DFT results

Compound & Space group & Theory & Result \\
\hline
F8Pb2Re & P-1, No. 2 & r2SCAN+rVV10 & lead electric field gradient (V_zz) -20.5 ×10²¹ V/m²; η of the EFG at Pb 0.72; rhenium electric field gradient (V_zz) -7.11 ×10²¹ V/m²; η of the EFG at Re 0.19; absolute value of the nuclear quadrupole coupling constant of rhenium 334 MHz; highest NQR transition frequency for Re 99.4 MHz \\
BaCu3GaS4 & P3_221, No. 154 & DFT-r2SCAN & barium electric field gradient (V_zz) 6.78 ×10²¹ V/m²; η of the EFG at Ba 0.41; absolute value of the nuclear quadrupole coupling constant of barium 38.7 MHz; highest NQR transition frequency for Ba 19.9 MHz; gallium electric field gradient (V_zz) 2.83 ×10²¹ V/m²; η of the EFG at Ga 0.73 \\
Ru2Sn7Sr3 & Cmmm, No. 65 & DFT-r2SCAN & ruthenium electric field gradient (V_zz) -2.52 ×10²¹ V/m²; η of the EFG at Ru 0.79; absolute value of the nuclear quadrupole coupling constant of ruthenium 28.0 MHz; highest NQR transition frequency for Ru 7.67 MHz \\
KInSiF6 & P312 & DFT-r2SCAN & potassium electric field gradient (V_zz) 3.44 ×10²¹ V/m²; η of the EFG at K 0.00; absolute value of the nuclear quadrupole coupling constant of potassium 5.02 MHz; highest NQR transition frequency for K 2.51 MHz; indium electric field gradient (V_zz) 0.35 ×10²¹ V/m²; η of the EFG at In 0.00 \\